First-principles data

According to PBE, HfZrGeO6 (P3m1) has a directionally averaged hole effective mass (harmonic mean) of 0.995 m0, a shear modulus (VRH average) of 73.17 GPa, an aggregate Young's modulus Y (VRH) of 198.0 GPa, an elastic stiffness coefficient c11 of 319.9 GPa and an elastic stiffness coefficient c12 of 157.2 GPa.

According to PBEsol, Cu8O2SeS (F-43m) (-3% equibiaxial strain in (001), other strain components zero) has a directionally averaged hole effective mass (harmonic mean) of 0.303 m0 and a direction-averaged in-plane stress σip (positive for tension) of -6.493 GPa.

At the PBEsol level, CdInAlO4 (R3m) (under uniaxial strain of +1% in the [11-20] direction) (remark: doubtful: the differences between the cells may be largely numerical noise or rounding) shows a directionally averaged hole effective mass (harmonic mean) of 2.691 m0.

According to PBEsol, Hf2ZrSiO8 (C222) (remark: doubtful) has a directionally averaged hole effective mass (harmonic mean) of 3.027 m0.

At the PBEsol level, ordered Ge0.2Si0.8C (P3m1) shows a directionally averaged hole effective mass (harmonic mean) of 0.564 m0.

At the PBE level, GaYN2 (Cm) shows a directionally averaged hole effective mass (harmonic mean) of 1.819 m0.

At the PBEsol level, LiAgTaNbO6 (R3) (remark: doubtful) shows a directionally averaged hole effective mass (harmonic mean) of 1.946 m0.

At the r2SCAN level, rubidium bromide (RbBr) (Fm-3m) (lattice parameters set to KBr values) shows a directionally averaged hole effective mass (harmonic mean) of 1.220 m0.

At the GLLB-SC level, ordered LiTa0.5Nb0.5O3 (R3) (shear strain of +4.5% between the [1-100] and [11-20] directions) shows a directionally averaged hole effective mass (harmonic mean) of 2.404 m0.

According to PBEsol, Al2CS (P3m1) ((11-20) biaxial strain, ε = -0.8%) has a directionally averaged hole effective mass (harmonic mean) of 0.533 m0, a strain energy per atom of 1.494 meV atom⁻¹ and a direction-averaged in-plane stress σip (positive for tension) of -1.689 GPa.

At the PBE level, K2Zn3P2I2 (Ima2) shows a directionally averaged hole effective mass (harmonic mean) of 0.894 m0.

According to PBE, ScPb2TaO6 (Pmm2) (remark: doubtful) has a directionally averaged hole effective mass (harmonic mean) of 0.575 m0.